{"compound": "Si DB with Si_2O backbonding near the Al₂O₃/Si(001) interface", "system": "0.6 Å into the Si from interface 1, the upper (001) face of Si against Al2O3, total charge 0, reaction: Si• + H2O → Si-OH + H", "method": "RPBE", "remark": "one path at one site in one model; the released atom ends up bonded, not free; an end point may not be fully relaxed; more than one step, with one saddle converged; not checked against measurements", "energy at the top of the minimum-energy path relative to the unreacted neutral dangling bond and isolated H₂O [eV]": 0.73}
{"compound": "a Si dangling bond (backed by two C and one N) near the interface of nitrided SiO2 on 4H-SiC(11-20)", "system": "0.6 Å into the 4H-SiC from interface 1, total charge 0, reaction: Si• + H2O → Si-OH + H", "method": "r²SCAN", "remark": "one path at one site in one model; an end point may not be fully relaxed; more than one step, with one saddle converged; not checked against measurements", "energy at the top of the minimum-energy path relative to the unreacted neutral dangling bond and isolated H₂O [eV]": 0.87}
{"compound": "Si DB with Si_2O backbonding near the SiO₂/Si(001) interface", "system": "1.2 Å into the Si from interface 1, total charge 0, reaction: Si• + H2O → Si-OH + H", "method": "HISS", "remark": "one path at one site in one model; the released atom ends up bonded, not free; an end point may not be fully relaxed; more than one step, with one saddle converged; not checked against measurements", "energy at the top of the minimum-energy path relative to the unreacted neutral dangling bond and isolated H₂O [eV]": 0.53}
{"compound": "Si₂N₂O on (001) silicon", "system": "Si dangling bond (backed by three Si, a centre of the Pb family) near the interface, 0.8 Å into the Si from interface 1, total charge 0, reaction: Si• + H2O → Si-OH + H", "method": "r²SCAN", "remark": "one path at one site in one model; the bonds that change differ from those named; the released atom ends up bonded, not free; not checked against measurements", "energy at the top of the minimum-energy path relative to the unreacted neutral dangling bond and isolated H₂O [eV]": 0.93}
{"compound": "a Si dangling bond (backed by two O and one Si) near the interface of SiO2 on Si0.75Ge0.25(110) strained to Si", "system": "1.4 Å into the amorphous SiO2 from interface 1, total charge 0, reaction: Si• + H2O → Si-OH + H", "method": "HSE06", "remark": "one path at one site in one model; the released atom ends up bonded, not free; an end point may not be fully relaxed; more than one step, with one saddle converged; not checked against measurements", "energy at the top of the minimum-energy path relative to the unreacted neutral dangling bond and isolated H₂O [eV]": 0.39}
{"compound": "near-interface Ga dangling bond with three N back-bonds at Si₃N₄ on both polar faces of GaN", "system": "0.6 Å into the GaN from interface 1, the Ga face, (0001), of GaN against Si3N4, total charge 0, reaction: Ga• + H2O → Ga-OH + H", "method": "LC-ωPBE", "remark": "one path at one site in one model; the bonds that change differ from those named; the released atom ends up bonded, not free; not checked against measurements", "energy at the top of the minimum-energy path relative to the unreacted neutral dangling bond and isolated H₂O [eV]": 0.76}
{"compound": "Si dangling bond with two Si and one O back bonds near the interface of Si(001) with a HfO₂/SiO₂ stack", "system": "0.6 Å into the Si from interface 1, the upper (001) face of Si against SiO2, total charge 0, reaction: Si• + H2O → Si-OH + H", "method": "LC-ωPBE", "remark": "one path at one site in one model; the released atom ends up bonded, not free; an end point may not be fully relaxed; not checked against measurements", "energy at the top of the minimum-energy path relative to the unreacted neutral dangling bond and isolated H₂O [eV]": 0.84}
{"compound": "dangling bond on a Ga atom back-bonded to two As and one O, near the interface between Al₂O₃ and GaAs(001) terminated by Ga", "system": "0.5 Å into the GaAs from interface 2, the lower cation-terminated (001) face of GaAs against Al2O3, total charge 0, reaction: Ga• + H2O → Ga-OH + H", "method": "LC-ωPBE", "remark": "one path at one site in one model; the released atom ends up bonded, not free; not checked against measurements", "energy at the top of the minimum-energy path relative to the unreacted neutral dangling bond and isolated H₂O [eV]": 0.56}